r2SCAN with half a core hole run on a-In–Ga–Zn–O with cation ratio In:Ga:Zn = 3:2:1, O atom (of those within 4 Å) whose 1s level changes most at an O vacancy (charge 0) (remark: such values missed their lab check; a learned potential made the glass; some sites may ionize in a larger cell; some sites aren't minima in HSE06; some sites include a lasting rearrangement of the glass) finished: chemical shift of the O K-edge NEXAFS onset from the same atom's defect-free value, mean across the 7 sites with 2 In and 1 Ga in the first coordination shell = -0.25 eV, site-matched ΔE0 of the O K edge onset relative to the pristine host, averaged over 3 sites bonded to 3 In = -0.61 eV, site-matched ΔE0 of the O K edge onset relative to the pristine host, averaged over 7 sites bonded to 1 In, 1 Ga and 1 Zn = -0.21 eV, mean O K-edge XAS centroid shift over 32 sites, relative to the same atom in the defect-free structure = -0.09 eV, O K-edge absorption centroid shift relative to the same atom without the defect, minimum over 32 sites = -0.53 eV, O K-edge absorption centroid shift relative to the same atom without the defect, maximum over 32 sites = 0.84 eV
G0W0@ωB97X-D3(BJ)//ωB97X-D3(BJ) run on gaseous CoH, name: cobalt monohydride (remark: not checked against measurements) finished: vertical ionization energy from occupied level 1 (counted from the HOMO, degenerate levels as one) = 7.4 eV, vertical ionization energy from occupied level 2 (counted from the HOMO, degenerate levels as one) = 8.6 eV, vertical ionization energy from occupied level 3 (counted from the HOMO, degenerate levels as one) = 8.7 eV, vertical ionization energy from occupied level 4 (counted from the HOMO, degenerate levels as one) = 10.1 eV, vertical ionization energy from occupied level 5 (counted from the HOMO, degenerate levels as one) = 10.7 eV, vertical ionization energy from occupied level 6 (counted from the HOMO, degenerate levels as one) = 11.0 eV